Computed values

With WC, we obtain for tetragonal Ti3Mo2Al [P4/mmm] a DOS near EF (about ±0.2 eV) of 1.030 states/eV per atom.
With rSCAN, we obtain for tetragonal CaFeNiSi2 [I-4m2] ((001)-plane biaxial strain: -1%) (remark: doubtful: the average over energy may be far from the value at the Fermi level itself, and can even change the other way) a DOS near EF (about ±0.2 eV) of 0.378 states/eV per atom.
Calculations on monoclinic Ta3Ir2PdGaAlIn [Pm] (+0.75% axial strain in the [001] direction) with GGA-PBEsol yield a DOS near EF (about ±0.2 eV) of 0.450 states/eV per atom, a strain energy Es of 0.529 meV per atom and a stress along the uniaxial loading direction (positive for tension) of 1.638 GPa.
With HSE, we obtain for tetragonal Gd3Te2F4 [I4/mmm] a DOS near EF (about ±0.2 eV) of 0.235 states/eV per atom, an electron spin polarization in an energy window around EF of 77.34 % and a largest local magnetic moment (spin contribution) of 7.115 Bohr magnetons.
Calculations on tetragonal Mn4Pd5 [I4/mmm] with GGA-PBEsol (remark: not the ground state) yield a DOS near EF (about ±0.2 eV) of 0.510 states/eV per atom, an electron spin polarization in an energy window around EF of -35.69 % and a largest local magnetic moment (spin contribution) of 3.876 Bohr magnetons.
With r²SCAN, we obtain for cubic V6RhPd [Pm-3] a DOS near EF (about ±0.2 eV) of 1.130 states/eV per atom, a VRH shear modulus G of 101.1 GPa, a Hill-averaged Young's modulus of 263.4 GPa, an elastic constant C11 of 406.6 GPa, an elastic constant C12 of 130.6 GPa and an elastic constant C44 of 81.91 GPa.
Calculations on tetragonal PdIn5 [P4/mmm] with WC yield a DOS near EF (about ±0.2 eV) of 0.384 states/eV per atom.
Calculations on Ni5SnP [P4/mmm] with HSE yield a DOS near EF (about ±0.2 eV) of 0.375 states/eV per atom.
Calculations on tetragonal Sc2PdSb3 [P-4m2] with r2SCAN-L (remark: doubtful) yield a DOS near EF (about ±0.2 eV) of 0.623 states/eV per atom.
Calculations on hexagonal InGeSb [P63mc] with DFT-LDA yield a DOS near EF (about ±0.2 eV) of 0.416 states/eV per atom.
With GGA-PBEsol, we obtain for Nb2NiSb [P21/m] a DOS near EF (about ±0.2 eV) of 0.773 states/eV per atom, a VRH shear modulus G of 44.67 GPa, a Hill-averaged Young's modulus of 123.6 GPa, a Poisson's ratio (Hill) of 0.383, a polycrystalline P-wave velocity of 5.119 km/s and a polycrystalline shear wave velocity of 2.229 km/s.
With DFT-LDA, we obtain for TiNi4Au [F-43m] a DOS near EF (about ±0.2 eV) of 0.661 states/eV per atom.